At the r2SCAN meta-GGA level, O-site Cl in amorphous Ga-Zn mixed oxide ([Ga]:[Zn] = 1:1) (charge +1, as a chloride ion, with Cl bonded to Ga at 2.25 Å, Zn at 2.38 Å) (remark: a learned potential made the glass) shows a highest defect-mode frequency in the harmonic, fixed-host approximation of 301 cm-1 and a net atomic charge of that Cl from Bader analysis of -0.63 e.
According to rev-vdW-DF2 on r²SCAN+rVV10 geometries, the reaction As-As + HCl → As-Cl + H-As of one molecule with one As-As bond in amorphous-phase As2Se3 (chosen typical bond 2.5 Å, attacked As 2×Se + 1×As, leaving As 2×Se + 1×As at 89°, 101° to the bond) (remark: not checked against measurements; a learned potential made the glass) has a reactant complex energy with respect to the isolated molecule and the empty glass of 0.15 eV.
According to LAK on r²SCAN geometries, Te-doped InSb (F-43m, 4.5×10²⁰ cm⁻³, 3.12% of Sb sites substituted) (ordered doping with neutral centers, lattice parameters constrained to undoped r2SCAN+rVV10 values, excluding spin-orbit coupling) (remark: the same calculation in HSE06 missed its lab check) has a Burstein–Moss shift ΔE_BM (undoped host, rigid bands, same electron concentration) of 0.936 eV, an optical mass for the same number of electrons added to the frozen bands of the undoped host of 0.185 m₀ and an unscreened Drude plasma frequency of the pure host with equivalent rigid-band electron doping of 1.83 eV.
At the rev-vdW-DF2 level, the band of the bend of CH bonded to two C and Hf (mixed with the C-C stretch of CH bonded to two C and Hf; the highest in wavenumber of 6 such; 4 modes per cell) at the reacting site before the step O-Hf(C5H5)2Cl* + H2O → O-Hf(C5H5)2(OH)* + HCl (earlier: HfCp2Cl2 binds at O-H and loses Cl as HCl) on α-cristobalite SiO2(101) surface with 4.9 single silanol groups per nm² (supercell cross-section 1.6 nm²) (remark: such values missed their lab check in r2SCAN+rVV10) shows an intensity-weighted average harmonic wavenumber of 1430 cm-1.
According to CCSD(T)//ωB97X-D3(BJ), electron-impact cracking of NbCl5(PH3) gas to NbCl4(PH3)⁺ + Cl + 2e⁻ (remark: not checked against measurements) has a thermodynamic threshold (T = 0 K) of 10.33 eV.
At the HSE06 hybrid DFT level, an O vacancy with extra NH, near the a-HfO2/a-SiO2 interface (within non-crystalline HfO2, 1.2 Å from interface no. 1) (remark: one site in one model; a nearby site is lower; a lower state of another sort isn't counted; a lower structure may be missing; the passivant doesn't stay bonded at the defect; includes a wider rearrangement of the stack; not checked against measurements) shows a binding energy of NH at the defect relative to a free NH radical (positive if bound), same charge +2 before and after of 2.72 eV.
According to DFT (PBEsol), HfO2:(Y,Nb) in the polar Pca2₁ phase, on 6.25% and 6.25% of cation sites respectively (Hf28Y2Nb2O64 SQS (one configuration), (001) film strained biaxially by -2%, collective polarization reversal, anions crossing the cation planes, Pbcm-mediated) (remark: not checked against measurements) has a ΔE_sw (switching barrier) of 137.8 meV per formula unit, a ΔE between final and initial polarization states, E_final − E_initial, with dopants kept on their original sites of 0.7 meV per formula unit and a c-axis spontaneous polarization, half the polarization change on switching of 66.5 μC/cm².
At the RPBE//r²SCAN+rVV10 level, the etch step *TiF2 + *O + HF(g) + H2O(g) → *TiF2-F + *O-H + H2O(g), where F is shared with Ti (HF splitting its H-F bond over TiF2 and O, with H2O as the proton's relay) on fluorinated anatase TiO2(101), with 5.2 terminal F and 5.2 bridging F per nm² (1.16 nm^2 surface supercell) (remark: not checked against measurements; the product is barely a minimum) shows a reaction energy with products still adsorbed, relative to the separated reactants of 1.03 eV and a product desorption energy of 0.26 eV.